Relaxed structures from a DFT study of these cases:
- H2O adsorbed on a full inhibitor layer of (diethylamino)trimethylsilane (bound by SiMe3(NEt2) → SiC7H18N* + ½ H2; 2.0 per nm²) on bare W(110)
- the reaction C7H18NSi* + H2O → SiMe3(NEt2) + OH* at a full inhibitor layer of (diethylamino)trimethylsilane (bound by SiMe3(NEt2) → SiC7H18N* + ½ H2; 2.0 per nm²) on bare W(110)

They can include metastable forms and reference structures, such as a clean host or a free molecule. Learned potentials proposed many of the starting structures, and made any amorphous part.

A slab (C14H37N2OSi2W84), relaxed in r2SCAN+rVV10 with the first 42 atoms held:
140
Lattice="12.9382 0 0 -5.9863 11.47 0 0 0 27.5" pbc="T T F"
W 3.862 0.273 6
W 11.586 0.819 6
W 6.373 1.366 6
W 1.159 1.912 6
W 8.883 2.458 6
W 3.669 3.004 6
W -1.545 3.55 6
W 6.18 4.096 6
W 0.966 4.643 6
W 8.69 5.189 6
W 3.476 5.735 6
W -1.738 6.281 6
W 5.986 6.827 6
W 0.772 7.374 6
W 8.497 7.92 6
W 3.283 8.466 6
W -1.931 9.012 6
W 5.793 9.558 6
W 0.579 10.104 6
W -4.635 10.651 6
W 3.09 11.197 6
W 0 0 8.235
W 7.724 0.546 8.235
W 2.51 1.092 8.235
W 10.235 1.639 8.235
W 5.021 2.185 8.235
W -0.193 2.731 8.235
W 7.531 3.277 8.235
W 2.317 3.823 8.235
W 10.042 4.37 8.235
W 4.828 4.916 8.235
W -0.386 5.462 8.235
W 7.338 6.008 8.235
W 2.124 6.554 8.235
W -3.09 7.1 8.235
W 4.635 7.647 8.235
W -0.579 8.193 8.235
W 7.145 8.739 8.235
W 1.931 9.285 8.235
W -3.283 9.832 8.235
W 4.442 10.378 8.235
W -0.772 10.924 8.235
W 3.86 0.28 10.483
W 11.585 0.812 10.488
W 6.355 1.353 10.478
W 1.152 1.899 10.471
W 8.878 2.457 10.477
W 3.655 3.007 10.453
W -1.539 3.559 10.47
W 6.175 4.086 10.475
W 0.972 4.641 10.461
W 8.696 5.19 10.48
W 3.477 5.738 10.472
W -1.739 6.284 10.473
W 5.985 6.82 10.462
W 0.775 7.373 10.478
W 8.498 7.922 10.466
W 3.289 8.475 10.473
W -1.926 9.025 10.491
W 5.794 9.563 10.483
W 0.581 10.111 10.481
W -4.63 10.652 10.473
W 3.094 11.185 10.455
W 7.702 0.528 12.622
W 2.501 1.087 12.615
W 10.218 1.692 12.61
W 5.028 2.172 12.647
W -0.201 2.716 12.638
W 2.325 3.821 12.596
W 4.822 4.932 12.627
W -0.389 5.484 12.646
W 7.316 5.983 12.639
W 2.117 6.563 12.633
W 4.656 7.648 12.641
W -0.541 8.239 12.638
W 7.183 8.664 12.59
W 1.959 9.308 12.631
W -3.291 9.819 12.637
W -0.001 0.005 12.691
W 7.52 3.319 12.656
W 10.036 4.369 12.688
W -3.065 7.097 12.671
W 4.449 10.344 12.689
W -0.822 10.905 12.798
C 6.641 1.923 14.298
C -2.108 5.563 14.4
O 5.716 10.893 14.352
H 7.382 1.055 14.536
H -0.978 5.759 14.574
H -2.527 6.605 14.655
H -0.332 2.608 14.807
H 7.171 2.801 14.767
H 0.058 8.303 14.842
H 5.97 10.068 14.792
H 10.568 1.465 14.859
H 2.974 0.044 15.215
H -2.652 9.805 15.178
N -0.96 11.073 15.244
H 3.072 2.327 15.347
H 9.189 2.349 15.545
Si 5.409 1.358 15.617
H 1.001 10.393 15.576
C -2.363 10.755 15.657
C 10.173 1.946 15.791
H 8.018 4.407 15.787
C -0.265 8.688 15.828
C -0.487 2.828 15.91
H 4.269 3.479 15.877
C 3.935 2.443 16.001
H -1.302 8.41 16.002
C 0.001 10.171 15.963
H 0.058 3.758 16.088
Si -2.449 4.693 16.076
N 11.048 3.043 16.159
H -0.147 0.718 16.277
H 9.328 0.079 16.43
H 1.263 1.745 16.496
C 8.692 4.815 16.541
H 0.361 8.147 16.543
H 8.431 5.873 16.647
C 0.186 1.685 16.654
C 10.003 0.842 16.829
H 3.639 2.308 17.047
H -0.002 10.423 17.027
H 10.942 0.352 17.073
H -0.41 5.761 17.091
H 7.348 0.934 17.181
C 6.39 1.451 17.22
C -2.632 10.661 17.153
H -3.705 10.515 17.297
H 6.594 2.51 17.408
C -1.461 5.639 17.359
H 8.509 4.324 17.501
H -1.881 6.639 17.494
H -2.117 9.825 17.626
H 3.635 0.106 17.679
H 9.579 1.252 17.747
H -0.017 1.748 17.725
H 5.831 1.072 18.079
H -1.509 5.123 18.32
